CH$_{4}$N$_{2}$Se (space group Pmc2$_{1}$, No. 26), +1.8% shear strain between [100] and [001] | DFT-LDA | hole mass (harmonic mean over directions) 1.053 m_e | energy relative to the unstrained cell 0.016 meV/atom | shear stress 0.027 GPa
C10H4Cl2N2S (space group P-1), at 3 GPa | HSE06+D3 (remark: doubtful) | hole mass (harmonic mean over directions) 1.188 m_e
KTlZn2P2 (space group P-3m1) | optB88-vdW | hole mass (harmonic mean over directions) 0.181 m_e
thiourea (CH$_{4}$N$_{2}$S) (space group Pnma, No. 62), -1.2% uniaxial strain along [001] | rVV10 | hole mass (harmonic mean over directions) 1.189 m_e | energy relative to the unstrained cell 0.118 meV/atom | uniaxial stress, positive in tension -0.283 GPa
Zr$_{2}$Pt$_{2}$GaBi (space group I$\bar{4}$2d, No. 122), +2% biaxial strain in the (110) plane | r2SCAN meta-GGA | hole mass (harmonic mean over directions) 0.393 m_e | energy relative to the unstrained cell 11.58 meV/atom | mean in-plane stress, positive in tension 4.193 GPa
Li6AsSb (space group P-6m2) | WC | hole mass (harmonic mean over directions) 0.395 m_e | shear modulus (Hill average) 27.48 GPa | Young's modulus (Hill average) 64.04 GPa | elastic constant C11 80.24 GPa | elastic constant C12 17.07 GPa
Ca$_{3}$YNP$_{2}$ (space group Immm, No. 71) | r²SCAN+rVV10 | hole mass (harmonic mean over directions) 0.305 m_e
γ-nitrogen (N), at 4 GPa | MVS | hole mass (harmonic mean over directions) 3.097 m_e
C2Cl4N3P (space group Cmcm) | rVV10 | hole mass (harmonic mean over directions) 1.682 m_e
Mg2ZrPbO6 (space group R3), +3% biaxial strain in the (0001) plane, other dimensions held | GGA-PBEsol (remark: doubtful) | hole mass (harmonic mean over directions) 2.529 m_e
Cd$_{3}$Be$_{5}$S$_{4}$Se$_{4}$ (space group P3m1, No. 156) | GGA-PBEsol | hole mass (harmonic mean over directions) 0.365 m_e
strontium plumbate (SrPbO$_{3}$) (space group R$\bar{3}$c, No. 167) | GGA-PBEsol (remark: doubtful) | hole mass (harmonic mean over directions) 1.230 m_e
Au2HgGeS3Se (space group Cm) | r2SCAN meta-GGA | hole mass (harmonic mean over directions) 0.459 m_e
Rb$_{2}$AsGeH (space group P2$_{1}$/m, No. 11) | r2SCAN meta-GGA | hole mass (harmonic mean over directions) 0.461 m_e | shear modulus (Hill average) 9.19 GPa | Young's modulus (Hill average) 24.19 GPa | Poisson's ratio (Hill average) 0.316 | longitudinal speed of sound in a polycrystal 3.028 km/s
CaMg2S3 (space group C2/m) | DFT-LDA | hole mass (harmonic mean over directions) 0.551 m_e
Sr$_{3}$Pb$_{5}$O$_{8}$ (space group I4mm, No. 107) | TASK (remark: doubtful) | hole mass (harmonic mean over directions) 1.989 m_e
Ba$_{2}$ZnHgO$_{4}$ (space group P2/m, No. 10) | r2SCAN meta-GGA (remark: doubtful) | hole mass (harmonic mean over directions) 1.325 m_e
Mg$_{2}$Al$_{2}$Se$_{5}$ (space group P$\bar{3}$m1, No. 164) | DFT-LDA | hole mass (harmonic mean over directions) 0.583 m_e
Ba$_{3}$ZnO$_{4}$ (space group Amm2, No. 38) | DFT-LDA (remark: doubtful) | hole mass (harmonic mean over directions) 2.112 m_e
Cd$_{3}$SSe$_{2}$ (space group P3m1, No. 156) | GGA-PBEsol | hole mass (harmonic mean over directions) 0.183 m_e
Ba$_{2}$InO$_{3}$Br (space group P4/nmm, No. 129) | GGA-PBEsol | hole mass (harmonic mean over directions) 0.883 m_e | shear modulus (Hill average) 32.29 GPa | Young's modulus (Hill average) 82.26 GPa | elastic constant C11 118.2 GPa | elastic constant C12 67.08 GPa
MgHg2Zn3Te6 (space group Pmm2), at 1 GPa | GGA-PBEsol | hole mass (harmonic mean over directions) 0.152 m_e
LaNa2BiS4 (space group P-1), -1% uniaxial strain along [001] | r2SCAN meta-GGA | hole mass (harmonic mean over directions) 0.970 m_e | energy relative to the unstrained cell 0.510 meV/atom | uniaxial stress, positive in tension -0.639 GPa
ZrSi$_{4}$C$_{5}$ (space group P3m1, No. 156) | r2SCAN meta-GGA (remark: doubtful) | hole mass (harmonic mean over directions) 0.694 m_e
K$_{2}$CuAuI$_{6}$ (space group I4/mmm, No. 139) | AM05 | hole mass (harmonic mean over directions) 0.324 m_e | median energy of the optical transitions 1.290 eV
YbFCl (space group P4/nmm, No. 129), at 12 GPa | SCAN (remark: 4f levels left out) | hole mass (harmonic mean over directions) 0.979 m_e | median energy of the optical transitions 11.67 eV
Ta$_{2}$MoO$_{8}$ (space group Cmm2, No. 35), at 5 GPa | r2SCAN meta-GGA | hole mass (harmonic mean over directions) 2.338 m_e
SrCaSi$_{4}$O$_{10}$ (space group P1, No. 1) | GGA-PBEsol (remark: doubtful) | hole mass (harmonic mean over directions) 2.491 m_e
Cd$_{4}$GeSiO$_{8}$ (space group P2/m, No. 10), +0.8% biaxial strain in the (010) plane | r2SCAN meta-GGA (remark: doubtful: two programs disagree under PBEsol) | hole mass (harmonic mean over directions) 2.031 m_e
AgCdF3 (space group Pm-3m) | r²SCAN+SOC (remark: doubtful) | hole mass (harmonic mean over directions) 0.985 m_e
Al7P6Sb (space group Cm) | GGA-PBEsol | hole mass (harmonic mean over directions) 0.345 m_e
rocksalt sodium chloride (space group Fm$\bar{3}$m, No. 225), +1.5% biaxial strain in the (110) plane | DFT-LDA | hole mass (harmonic mean over directions) 1.259 m_e | energy relative to the unstrained cell 1.729 meV/atom | mean in-plane stress, positive in tension 0.870 GPa